{"formula": "In2Cu2Sb (100) surface", "sg": "#12", "case": "d_slab = 17.2 Å", "xc": "DFT-PBEsol", "density of states within about 0.2 eV of the Fermi energy [states/eV per atom]": 0.386}
{"formula": "Zn3Ni2Hf2 (001) surface", "sg": "#12", "case": "d_slab = 11.6 Å", "xc": "HISS+SOC", "density of states within about 0.2 eV of the Fermi energy [states/eV per atom]": 0.363}
{"formula": "Cu2PtCo (110) surface", "sg": "#99", "case": "d_slab = 3.8 Å", "xc": "DFT (r2SCAN)", "density of states within about 0.2 eV of the Fermi energy [states/eV per atom]": 0.622, "largest local spin magnetic moment μ_spin [Bohr magnetons]": 2.145}
{"formula": "fluorite-type Al2Pt", "xc": "BEEF-vdW", "density of states within about 0.2 eV of the Fermi energy [states/eV per atom]": 0.395, "average Fermi velocity [10⁵ m/s]": 9.944}